- amorphous In-Ga-Zn oxide (In:Ga:Zn = 2:1:2), O atom (bonded to 4 In; 3.75 Å from the defect) at an O vacancy (charge +2; the missing O was bonded to 1 In, 1 Ga and 1 Zn; nearest metals Zn at 2.7 Å, Zn at 2.7 Å, Ga at 2.8 Å, In at 3.1 Å and Ga at 3.6 Å): LAK on r2SCAN geometries (remark: such values missed their lab check; a learned potential made the glass; includes a lasting rearrangement of the glass) ¹⁷O quadrupole coupling C_Q (eQV_zz/h) -3.18 MHz
- MgCl₂ (top)/ZrS₂ (bottom) bilayer with antiparallel alignment and AbC BaC stacking, sites lettered from the bottom, anions in capitals, strained to a common lattice: HSE06-D3(BJ) on r2SCAN+rVV10 geometries (remark: not checked against measurements) potential step ΔV (upper minus lower vacuum) 54.9 mV
- C [P63/mmc], graphitic structure, in shear on (10-10) along [-12-10], other stresses relaxed: optB88-vdW (remark: past the first instability in r2SCAN+rVV10) shear stress based on instantaneous area at a shear strain γ of 38.5% 102.3 GPa
- gaseous In(NH2)(NHtBu)2, name: amidobis(tert-butylamido)indium: ωB97M-V without VV10//ωB97X-D3(BJ) (remark: not checked against measurements) isotropic static electronic polarizability 24.3 Å3
- a-SiO₂ functionalized with OH at 4.1 groups/nm², Hf atom (in C12H28HfO4; bonded to 4 O, and to O of the surface) of reacted Hf(OiPr)4 (split into C9H21HfO3 (on O) and C3H7O (on Si)), coverage 0.34 per nm²: PBEsol ΔSCF on r2SCAN+rVV10 geometries (remark: not checked against measurements; one small patch, and a learned potential made the glass; the surface is metastable, as it has a lower form; other products may be lower; less sure for a transition metal in a compound) core-level Hf 4f7/2 binding-energy shift (relative to Hf bonded to 4 O in gaseous Hf(OiPr)4) 0.04 eV
- ferroelectric o-phase (Pca21) HfO₂ (111) layer between two grounded Ru (0001) contacts, 6 cation planes thick, hcp Ru strained to fit the film, abrupt single-domain model, polarization counted from cubic fluorite, with 1/2 O removed and 1/2 F added for each outermost cation at its top interface, polarized away from the top interface: HSE06 band edges on the r2SCAN+rVV10 line-up (remark: this method missed its lab check) electron barrier height for polarization directed away from the interface 2.29 eV, E_C − E_F at the interface that the polarisation points towards 2.77 eV, φ_Bp at the interface where P points from the electrode into the film 3.83 eV, Schottky barrier for holes Φ_Bp (P toward the contact) 3.35 eV
- ordered In₀.₂₅Al₀.₇₅P [P4̄3m, No. 215], Si-for-In substitution, an ordered alloy, with the pure elements as reservoirs: r2SCAN with HSE06 band edges (remark: not checked against measurements) defect formation energy with E_F halfway between the VBM and CBM 0.33 eV, favored charge state for the Fermi level at the gap center 1 e
- amorphous 1:2:1 indium-gallium-zinc oxide, Ga atom (bonded to 4 O; 3.09 Å from the defect) at interstitial H (charge -1; as a hydroxyl; nearest metals Ga at 2.4 Å, Zn at 2.6 Å, In at 3.0 Å, Ga at 3.1 Å and Ga at 3.5 Å): r2SCAN (remark: not checked against measurements; a learned potential made the glass; it may ionize in a larger cell; metals trap two of the electrons, and in HSE06 such forms are almost never as stable as charge +1; without the cell's charged background, about 0.2 eV higher per unit of positive charge; with the core hole its sign may differ) Ga 1s binding energy shift in the initial-state approximation, relative to the Ga mean in the pristine film -0.53 eV, initial-state Ga 1s core-level shift (CLS) from the same atom's binding energy in the pristine structure -0.40 eV
- Si(100)-(2×1), with one F on each dimer atom, etch step (*Si)2(*SiF)SiF + F(g) → (*Si)(*SiF)SiF2 + *Si• (F• breaking the Si-Si back bond; biaxially strained by -2%), 1.14 nm² cell: r2SCAN+rVV10 (remark: its electronic state is in doubt) ZPE correction to the reaction energy (separated reactants → product) 0.04 eV
- baddeleyite-type hafnium(IV) oxide, complex formed by a Sc-for-Hf substitution and a Cu interstitial defect, net spin 0 μB at charge 0 and 1 μB at charge -1, in a metastable form at charge 0: HISS (remark: one charge is never the lowest (negative U); from an extrapolated curve; such barriers missed their lab check, and real ones can be far lower) height of the crossing point above the initial-state minimum in the configuration coordinate diagram, electron capture at q = 0 0.07 eV, ΔE_b for e⁻ capture (Marcus), initial charge state 0 0.07 eV
- O vacancy in the interfacial region of orthorhombic HfO₂(100) on amorphous SiO₂, 1.8 Å into the orthorhombic HfO2 from interface 1, total charge 0, reaction: the O vacancy + H2 → 2 H on its cations: HSE06 (remark: one path at one site in one model; an end point may not be fully relaxed; more than one step, with one saddle converged; not checked against measurements) activation energy of the forward reaction 0.48 eV
- Y-doped polar orthorhombic Hf₀.₂₅Zr₀.₇₅O₂ (Pca2₁) with Y on 12.5% of cation sites and charge-compensating vacancies on 3.12% of O sites, stress-free, one quasi-random Zr21Hf7Y4O62 cell, uniform polarization reversal with the polar and spacer layers swapping roles: r2SCAN (remark: not checked against measurements; a more distorted form of the stress-free polar phase is lower) ΔE_sw (switching barrier) 29.3 meV per formula unit, energy of the polarization-reversed state with respect to the starting state, for a fixed dopant arrangement 22.0 meV per formula unit, spontaneous polarisation along c, taken as half the switched charge 39.9 μC cm⁻²